Calculated properties

crystal  case  functional  isotropic ¹³C hyperfine coupling constant [MHz]  dipolar part of the ¹³C hyperfine interaction, (A∥ − A<sub>iso</sub>)/2 [MHz]  spin-up minus spin-down electron count in the atom's Voronoi cell [electrons]
4H-silicon carbide  Au replacing Si, 4H polytype, charge -2, spin 1/2, on the hexagonal site of Si, about Cs symmetry, nucleus: C with 3 Si at 1.81 to 1.84 Å and 1 Au at 2.14 Å, 2.14 Å from the atom with the most spin, mean of 2 alike  PBEsol on HSE06 geometries  18.1  19.8  0.206